Computed values

crystal & system & functional & remark & result \\
\hline
Mo self-diffusion along the Σ5 (001) twist grain boundary in bcc Mo & - & r2SCAN & this method missed its lab check & diffusion activation energy along [310], including any defect formation 1.89 eV; diffusion activation energy along [-130], including any defect formation 1.89 eV; activation energy difference relative to bulk diffusion, along the easiest direction -2.52 eV \\
Al self-diffusion along the Σ11 (332)[1-10] symmetric tilt grain boundary in fcc Al & - & PBEsol & the same calculation in r2SCAN missed its lab check & diffusion activation energy along [1-10], including any defect formation 0.81 eV; diffusion activation energy along [11-3], including any defect formation 1.11 eV \\
Ge diffusion along the Σ5 (210)[001] symmetric tilt grain boundary in fcc Cu & - & RPBE & the same calculation in r2SCAN missed its lab check & diffusion activation energy along [001], including any defect formation 0.82 eV; diffusion activation energy along [1-20], including any defect formation 0.87 eV; activation energy difference relative to bulk diffusion, along the easiest direction -0.69 eV; activation energy in the easiest direction minus the bulk value, plus the segregation energy -1.05 eV \\
C transport along the Σ11 (113)/[1-10] symmetric tilt grain boundary in face-centred cubic Rh & - & RPBE & the same calculation in r2SCAN missed its lab check & diffusion activation energy along [1-10], including any defect formation 1.11 eV; diffusion activation energy along [33-2], including any defect formation 1.23 eV; activation energy difference relative to bulk diffusion, along the easiest direction -0.43 eV; activation energy in the easiest direction minus the bulk value, plus the segregation energy -0.66 eV \\
copper diffusion along the Σ5 (310)[001] symmetric tilt grain boundary in fcc gold & - & RPBE & the same calculation in r2SCAN missed its lab check; may depend on the cell's width & diffusion activation energy along [1-30], including any defect formation 0.74 eV; activation energy difference relative to bulk diffusion, along the easiest direction -0.18 eV; activation energy in the easiest direction minus the bulk value, plus the segregation energy -0.36 eV \\
Ru self-diffusion along the (21-31) twin boundary in hcp Ru & - & RPBE & the same calculation in r2SCAN missed its lab check & diffusion activation energy along [-12-1-3], including any defect formation 2.14 eV; activation energy including any defect formation (in the plane, perpendicular to [-12-1-3]) 2.14 eV; activation energy difference relative to bulk diffusion, along the easiest direction -2.76 eV \\
O diffusion along the coincidence interface of Mo(110) with Ti-terminated TiN(111) & matched at 14:13 surface cells, rotated by 0.8°, TiN strained by 0.2% and -2.7% & RPBE & the same calculation in r2SCAN missed its lab check; an idealized interface & diffusion activation energy along [-111], including any defect formation 1.55 eV; diffusion activation energy along [1-12], including any defect formation 1.55 eV \\
Ag self-diffusion along the Σ5 (210)[001] symmetric tilt grain boundary in fcc Ag & - & RPBE & the same calculation in r2SCAN missed its lab check; may depend on the cell's width & diffusion activation energy along [1-20], including any defect formation 0.47 eV; activation energy difference relative to bulk diffusion, along the easiest direction -0.73 eV \\